Calculated properties

Task: estimate the rVV10 result for Al3B4N7 (Cm, monoclinic) (at 6 GPa).
Answer: volume 9.9 Å3/atom

Q: What does DFT-HSE06 give for ordered Sn1.5Ge1.5N4 (R-3m, rhombohedral)?
A: The theoretical min. direct gap is 2.183 eV.

Q: What does DFT-PBEsol give for Sc2ZnPb (P4/mmm) (+3% uniaxial strain along [100])?
A: The c-axis length is 6.754 Å, the mass per unit volume is 7.301 g/cc, the average nearest-neighbour interatomic distance is 2.954 Å, the d_min(Zn–first shell) is 2.913 Å, the longest Zn bond length in the first coordination shell is 2.913 Å and the average transverse strain is -1.432 %.

Q: What does DFT-PBEsol give for ordered Hg0.5Zn0.5S (P3m1, trigonal)?
A: The bulk modulus is 66 GPa.